| formula | space group | system | functional | remark | result |
|---|---|---|---|---|---|
| V2Sn2S7Se | Cm | spins ferromagnetic | revPBE | doubtful: it includes the strain energy of another functional's geometry | formation energy per atom -0.47 eV per atom |
| YGaAlN3 | Cm | Cm-ordered, unlike-pair fraction 29% | WC | doubtful: it includes the strain energy of another functional's geometry | E_rel (reference: Cm ordering, 57% unlike pairs) 0.012 meV/atom |
| Cd8SSeTe6 | Pmm2 | - | Stillinger-Weber (force field) | without LO-TO splitting | ω_max(Γ) 345 cm-1 |
| Mo3WS8 | - | 2D sheet, strained +1.6% along both in-plane axes | PBEsol | - | E_vac − E_VBM 5.68 eV |